Calculated properties

Nb5Bi2 (I4/mmm) / r2SCAN / E_form: -0.02 eV/atom